| formula | case | theory | shortest Sc–O_lig distance [Å] | longest bond length from Sc to the ligand's O [Å] | bond length from Sc to the ligand's OH [Å] | minimum Sc–O(H2O) bond distance [Å] | longest Sc–water bond distance [Å] |
|---|---|---|---|---|---|---|---|
| aqueous [Sc(HO2)3(H2O)3] | distorted dodecahedral, singlet, ligand bound by 3 O and 2 OH, protonated at O and coordinated O ×2; ligand, in any protonation state: peroxide | B3LYP-D4/C-PCM with no outer waters | 2.049 | 2.107 | 2.278 | 2.263 | 2.303 |